Computed values

According to M05-2X, tetragonal CdMgS2 [P4/mmm, #123] has a calculated band gap of 3.89 eV. According to HSE06, monoclinic Au2CaGeSe2Te2 [C2, #5] (remark: doubtful: the cells may differ in a second way, such as a distortion that only some of them made, so their differences needn't come from the stated change) has a calculated band gap of 2.05 eV. According to HSE06, monoclinic Cd2Zr3O8 [C2/m, #12] (ε_[001] = -1.6%, uniaxial) has a calculated band gap of 4.87 eV. At the vdW-DF-cx level, VCu2Zn [P4/mmm] shows a calculated band gap of 0.00 eV.